[PBEsol] Zn3Hg2Se2STe2 (space group P1), ordered, space group P1, 59% unlike pairs: energy relative to the Cm ordering with 46% unlike pairs = 1.639 meV/atom
[SCAN] PbMg3SrN4 (space group P1), ordered, space group P1, 46% unlike pairs (remark: doubtful: it includes the strain energy of another functional's geometry): energy relative to the Cm ordering with 46% unlike pairs = 7.599 meV/atom